crystal & space group & functional & excess of the least direct gap over the band gap by DD-r2SCANH [eV] \\
\hline
Be$_3$KNa$_2$Sb$_3$ & P$\bar{6}$2m, #189 & DD-r²SCANH with spin-orbit coupling & 0.12 \\
CaCl$_2$Hf$_3$Se$_6$ & R$\bar{3}$m, #166 & DD-r²SCANH with spin-orbit coupling & 0.82 \\
H$_4$O$_4$Si & I4$_1$/a, #88 & DD-r²SCANH & 0.42 \\
ZrSeS2 & P21/m & DD-r²SCANH with spin-orbit coupling & 0.06 \\
Ba$_2$O$_2$Pt & I4/mmm, #139 & DD-r²SCANH with spin-orbit coupling & 0.00 \\
Cs$_2$F$_6$Pb & P6$_3$mc, #186 & DD-r²SCANH with spin-orbit coupling & 0.00 \\
GaLiO$_6$Si$_2$ clinopyroxene & C2/c, #15 & DD-r²SCANH with spin-orbit coupling & 0.16 \\
BaReO$_3$N & #76 & DD-r²SCANH with spin-orbit coupling & 0.00 \\
O$_5$TeTl$_4$ & P$\bar{1}$, #2 & DD-r²SCANH with spin-orbit coupling & 0.12 \\
BeCN2 & Pna21 & DD-r²SCANH & 0.24 \\
BLiO$_2$ & Pca2$_1$, #29 & DD-r²SCANH & 0.30 \\
LiSiBO4 & C2221 & DD-r²SCANH & 0.00 \\
SrHf(BO3)2 & R-3c & DD-r²SCANH with spin-orbit coupling & 0.06 \\
BeLiO$_4$P & R3, #146 & DD-r²SCANH & 0.11 \\
chalcopyrite CuGaS$_2$ & - & DD-r²SCANH with spin-orbit coupling & 0.00 \\
half-Heusler CoSbTi & - & DD-r²SCANH with spin-orbit coupling & 0.79 \\